compound  case  functional  remark  grafting energy per molecule from the vapour onto the ungrafted surface (favourable when negative) [eV]  work function of the unfunctionalized surface [eV]
adsorbate-free Co(0001) surface  ordered monolayer of the amine C8H19N (R-NH2 → RNH2*, R = octyl), 3.81 molecules per nm², 1 per cell  BEEF-vdW on rev-vdW-DF2 geometries  not checked against measurements  -0.77  5.14